DFT results

Task: estimate the HSE06 hybrid DFT result for a B substitutional on In (B_In) in ZB indium phosphide (electrically neutral).
Answer: B-P bond length (4 nearest P atoms) 2.10 Å and longitudinal force constant ΦL(B–P) for the 4 P atoms nearest to B 3.6 eV/Å²